Crystal & Symmetry & System & Method & Remark & Result \\
\hline
ScNaSn & F-43m, no. 216 & - & PBE & - & density of electronic states g(E) within roughly 0.2 eV on either side of the Fermi level 0.239 states/eV per atom; Fermi-surface average of vF 4.138 10⁵ m/s \\
WMoN2 & P3m1 & +1.5% biaxial strain in the (11-20) plane & PBEsol & - & density of electronic states g(E) within roughly 0.2 eV on either side of the Fermi level 0.693 states/eV per atom \\
HfC & P3m1, no. 156 & - & rVV10 & - & density of electronic states g(E) within roughly 0.2 eV on either side of the Fermi level 0.361 states/eV per atom \\
TaNbCN & R3m, no. 160 & - & PBEsol & - & density of electronic states g(E) within roughly 0.2 eV on either side of the Fermi level 0.294 states/eV per atom; Fermi-surface average of vF 7.786 10⁵ m/s; energy relative to the Pm phase -29.82 meV per atom \\
MgCdTe2 & P4/mmm, no. 123 & -1.5% axial strain in the [001] direction & LDA & - & density of electronic states g(E) within roughly 0.2 eV on either side of the Fermi level 0.267 states/eV per atom; Fermi-surface average of vF 4.877 10⁵ m/s; strain energy per atom 1.630 meV per atom; stress along the uniaxial loading direction (positive for tension) -1.436 GPa \\
rhombohedral Bi & R-3m, no. 166 & - & r2SCAN & doubtful & density of electronic states g(E) within roughly 0.2 eV on either side of the Fermi level 0.042 states/eV per atom \\
TiTaC2 & R-3m, no. 166 & -1.5% biaxial strain parallel to (0001) & PBEsol & - & density of electronic states g(E) within roughly 0.2 eV on either side of the Fermi level 0.293 states/eV per atom; Fermi-surface average of vF 6.886 10⁵ m/s; strain energy per atom 9.608 meV per atom; average in-plane stress (tensile positive) -9.944 GPa \\
Ru3SnC & Pm-3m, no. 221 & - & PBEsol & - & density of electronic states g(E) within roughly 0.2 eV on either side of the Fermi level 0.327 states/eV per atom \\